First-principles data

Compound, Space group, System, Theory, Remark, Lowest plasmon energy (best-conducting or mean polarization) [eV]
KTlC4, Cmmm, -, "r2SCAN+rVV10, for the best-conducting or the mean polarisation", -, 7.49
LiSnSb2, P4/mmm, -, "r2SCAN+rVV10, for the best-conducting or the mean polarisation", -, 14.65
MgPdSn, P63mc, "wavelength: 633, thickness: 10", "PBEsol, for the best-conducting or the mean polarisation", -, 14.08
KTa2O5, I41/amd, -, "r2SCAN, for the best-conducting or the mean polarisation", -, 1.80
Sr2AgSi3, Fmmm, -, "r2SCAN, for the best-conducting or the mean polarisation", -, 12.73
Pd4In3Ga, Im-3m, "wavelength: 633, thickness: 10", "PBEsol, for the best-conducting or the mean polarisation", above a zero of ε1 at 2.63 eV that is too damped to count, 11.62
Ba2SrHg2, I4/mmm, -, "r2SCAN+rVV10, for the best-conducting or the mean polarisation", above a zero of ε1 at 4.01 eV that is too damped to count, 6.52
Y2Ru2Ge, Immm, -, "r2SCAN, for the best-conducting or the mean polarisation", above a zero of ε1 at 1.92 eV that is too damped to count, 13.31
LuIrGe, Pnma, -, "r2SCAN, for the best-conducting or the mean polarisation", -, 18.40
Pd4HgIn3, Im-3m, "wavelength: 800, thickness: 10", "PBEsol, for the best-conducting or the mean polarisation", -, 10.91
MgAl2, I4/mmm, -, "r2SCAN, for the best-conducting or the mean polarisation", -, 14.36
CaB5As, P4mm, -, "r2SCAN, for the best-conducting or the mean polarisation", -, 16.66